Formula	Symmetry	Functional	Remark	net spin moment [μ_B/atom]
AgDyO2	R-3m	r²SCAN	4f moments left out	0.00
RuTi7Ca32N32	P1	r2SCANh	-	0.00
Cu10BaP4	C2/m	PBEsol	-	0.00
orthorhombic strontium stannate	Pnma	HSE06	-	0.00
Cu4SrSi2	Cmmm	r²SCAN	-	0.00
FeSi-type BeAu	-	r²SCAN	-	0.00
HfMgN2	I41/amd	HSEsol	-	0.00
NaCu3Se2	C2/m	r2SCAN+rVV10	-	0.00
La5Ir2Pt2	Cmce	r²SCAN	-	0.00
MoYN3	Pna21	r²SCAN	-	0.00
LaBaSi2	Cmcm	r²SCAN	-	0.00
SrCdO2	P4/mmm	r²SCAN	-	0.00
In3Bi3Se8	R-3m	r2SCAN+rVV10	-	0.00
BaTa2O6 (barium metatantalate)	P-31m	HSEsol	-	0.00
β-UNiO4	-	r2SCAN+U	-	0.00
CuAlTe2 (copper aluminum telluride)	I-42d	r2SCANh	-	0.00
W2NaRb3O8	P-3m1	r2SCAN+rVV10	-	0.00
V5Ge	P42/mmc	r²SCAN	the magnetic order is undecided	0.05
MgCe2Si2	P4/mbm	r²SCAN	the magnetic order is undecided	0.39
IrCo3	Pm-3m	r²SCAN	-	1.75
Ba6SrZrB6O18	R-3	r2SCAN+rVV10	-	0.00
HfTi2Al4	I4/mmm	r²SCAN	the magnetic order is undecided	0.00
Ca7BaF16	Fm-3m	PBE0	-	0.00
Cu2AgGeTe4	I-42m	r2SCAN+rVV10	-	0.00